First-principles data

When GeSi5P7N in No. 6 is calculated with GGA-PBE (remark: doubtful: the cell and its end members may not have kept one structure), the mixing energy relative to GeSi5N8 and GeSi5P8 in the Pm structure is -111.9 meV/atom.